Computed values

According to PET-OMat-S (machine-learned potential), HfTiV2N4 (Pmm2) (+1.6% uniaxial strain along [001], other dimensions held) has an energy relative to the unstrained structure of 3.383 meV per atom and an axial stress under uniaxial loading (tensile positive) of 6.448 GPa.
At the PET-OMat-S+D3(BJ) (machine-learned potential) level, In6TeSe2S3 (P3m1) (-2% uniaxial strain along [11-20]) shows an average volume per atom of 28.4 Å³ per atom.
At the DFT-PBEsol level, the Mn-Mo-Pt-Ni compound Mn<sub>2</sub>Mo<sub>3</sub>Pt<sub>2</sub>Ni<sub>3</sub> (#123) (keeping the Mn<sub>2</sub>Fe<sub>3</sub>Pt<sub>2</sub>Ni<sub>3</sub> lattice) shows an elastic stiffness coefficient c<sub>13</sub> of 271.8 GPa, an elastic stiffness coefficient c<sub>33</sub> of 438.2 GPa, an elastic stiffness coefficient c<sub>44</sub> of 202.6 GPa, a highest spin magnetic moment among all atomic sites of 2.755 μB, a Poisson's ratio from the Hill-averaged bulk and shear moduli of 0.307 and an aggregate compressional wave velocity V<sub>P</sub> of 5.902 km s⁻¹.
According to DFT (LDA), LaRuIrAsP (#21) (remark: doubtful: it includes the strain energy of another functional's geometry) has a ΔE<sub>f</sub> of -0.89 eV atom⁻¹.
According to HSE06+D3(BJ), C<sub>4</sub>H<sub>5</sub>N<sub>2</sub>O<sub>3</sub>P (#14) (pressurized to 1 GPa) has a calculated direct gap E<sub>g</sub>,dir of 3.866 eV.
According to r²SCAN+rVV10, lead cadmium sulfide (Pb<sub>3</sub>Cd<sub>2</sub>S<sub>5</sub>) (#139) (ε<sub>biax</sub> = +1.5% in the (100) plane, all other strains zero) has an electron band mass of 0.27 m₀.
According to PBE0-1/3, C2H6N10S2 (P-1) (+1% biaxial strain in the (001) plane, other dimensions held) has a calculated direct gap E<sub>g</sub>,dir of 4.822 eV.
At the PET-MAD-S 1.6 (machine-learned potential) level, In<sub>2</sub>Al<sub>3</sub>AsBi<sub>4</sub> (#160) (keeping the In<sub>2</sub>Al<sub>3</sub>AsSb<sub>4</sub> lattice) shows a Voigt–Reuss–Hill shear modulus of 22.74 GPa, a Young's modulus (Voigt–Reuss–Hill average) of 60.60 GPa, an elastic stiffness coefficient c<sub>11</sub> of 95.81 GPa, an elastic stiffness coefficient c<sub>12</sub> of 44.71 GPa, an elastic stiffness coefficient c<sub>13</sub> of 38.97 GPa and an elastic stiffness coefficient c<sub>33</sub> of 104.8 GPa.